formula	space group	system	theory	remark	result	experiment
Ti4N5 (100)	#87	9.9 Å thick film	r²SCAN	-	mean nearest-neighbour distance 1.939 Å; film thickness measured between the outermost atomic centers 9.361 Å; minimum atomic pair distance r_min 1.823 Å	-
GaCuPt2Sr	#119	silver at the copper position, 1/5 substitution	r²SCAN+D3(BJ)+SOC	-	average DOS within approximately ±0.4 eV of the Fermi level 0.414 states/eV per atom	-
Ge3C2	I-4m2	neutral C vacancy (site 1 of 2), 50-atom cell	HSEsol	-	average DOS within approximately ±0.4 eV of the Fermi level 0.110 states/eV per atom	-
VMo5Ge2	P-4m2	-	rMS-RPBEl	-	average DOS within approximately ±0.4 eV of the Fermi level 0.505 states/eV per atom	-
Ba4Sr3Ca2	C2/m	(100) surface, 9.0 Å film	r²SCAN+SOC	-	E_vac − EF 2.23 eV	-
Hf2ScCaN4 (110)	#74	11.4 Å thick film	r²SCAN	-	average DOS within approximately ±0.2 eV of the Fermi level 0.118 states/eV per atom	-
plutonium oxyfluoride	#129	-	PBEsol	-	a 3.911 Å; cell length c 5.638 Å; mass density 10.74 g/cc; mean nearest-neighbour distance 2.376 Å; mean interatomic distance between oxygen and its 4 nearest neighbouring atoms 2.293 Å	a = 4.05, c = 5.72 Å (PbFCl type); PuOF (fcc, Fm-3m): density 9.76 g/cm³
Y3Mg2Ca	#123	-	r²SCAN	-	a 3.794 Å; cell length c 12.96 Å; mass density 3.162 g/cc; mean nearest-neighbour distance 3.362 Å; minimum atomic pair distance r_min 3.275 Å	-
PtTmP	#187	-	PBEsol	-	magnetization M 0.48 μ_B/atom	-
Pd2P	Fm-3m	(111) surface, 9.8 Å film	BEEF-vdW	-	computed band gap Eg 0.00 eV	-
MnSr3N3 (0001)	#176	10.4 Å thick film	r²SCAN	doubtful	E_vac − EF 2.52 eV	-
Zr2Ba2O5	#123	-	HSE06	-	computed largest gap near EF 2.526 eV	-
AlSnS2	R-3m	(11-20) surface, 8.6 Å film	HSE06	-	E_vac − EF 5.47 eV	-
Sc6Sb2As3Te	#12	neutral scandium-on-antimony antisite, 36-atom supercell	HSE06	-	average DOS within approximately ±0.4 eV of the Fermi level 0.363 states/eV per atom	-
Mn2FeAl	Fm-3m	-	PBEsol	not the ground state	mean atomic volume 12.1 Å³ per atom	-
ordered HfTa0.5Nb0.5O4	#35	-	PBEsol	-	formation enthalpy -3.00 eV/atom	-
Cu4AgTi	#216	neutral vacant titanium site, pure-element reservoirs, 24-atom supercell	r²SCAN+SOC	-	E_f 2.01 eV	-
ordered Ba0.5Ca0.5RuO4	#148	neutral hydrogen interstitial defect, 36-atom supercell	HSE06	-	computed largest gap near EF 1.244 eV; computed energy of the lowest unoccupied state relative to the highest occupied state 1.244 eV; total spin moment ms of the cell 9 μ_B; largest local magnetic moment (spin contribution) 0.991 μ_B	-
Ti2RuZn	P4/mmm	neutral H interstitial, 32-atom cell, from the pure elements	PET-MAD-S 1.6 (machine-learned potential)	-	E_f 0.09 eV	-
CsMoO3	P21/m	(110) surface, 8.0 Å film	LDA	doubtful: it includes the strain energy of another functional's geometry	surface formation energy 0.37 J m-2	-
AgCuMgI4	#82	-	PET-MAD-S 1.6 (machine-learned potential)	-	mean atomic volume 35.1 Å³ per atom	-
AuPdCs2O4 (010)	#38	13.0 Å thick film	HSE06	-	E_vac − EF 4.31 eV	-
ScZrBi	I4/mmm	neutral Bi interstitial, 30-atom cell, from the pure elements	PET-OMat-S (machine-learned potential)	-	E_f 2.84 eV	-
Bi6S11I	#1	pair in the middle configuration	r²SCANh	-	computed largest gap near EF 1.851 eV; computed energy of the lowest unoccupied state relative to the highest occupied state 1.851 eV	-
Au2PtMg3 (110)	#123	11.2 Å thick film	HSE06	-	computed band gap Eg 0.00 eV	-
Pd5Mo	#65	neutral vacant molybdenum site, supercell of 36 atoms, under molybdenum-rich conditions	HSE06	doubtful: it includes the strain energy of another functional's geometry	E_f 0.94 eV	-
La2STe2	#36	selenium at the tellurium position (10-fold site), 1/12 substitution	PBEsol	-	ΔE_sub -0.64 eV	-
InPd3 (100)	#59	6.9 Å thick film	r²SCAN	-	surface formation energy 1.30 J m-2	-
ordered CaSe0.8Te0.2 (001)	#87	11.9 Å thick film	HSE06	-	mean nearest-neighbour distance 2.947 Å; film thickness measured between the outermost atomic centers 9.694 Å; minimum atomic pair distance r_min 2.909 Å	-
Al2Hf8C3N3	#164	neutral vacant nitrogen site (site 1 of 2), 48-atom supercell	r²SCAN	-	mean radial displacement of the defect's first coordination shell (positive outward) 0.023 Å; max. displacement of host atoms 0.046 Å	-
SnHfS2Te2	#164	neutral vacant tin site, 24-atom supercell	rVV10	-	mean radial displacement of the defect's first coordination shell (positive outward) -0.291 Å; max. displacement of host atoms 1.654 Å	-
L12 Ir3Nb	-	zinc at the niobium position, 1/8 substitution	OFR2	doubtful	ΔE_sub 2.20 eV	-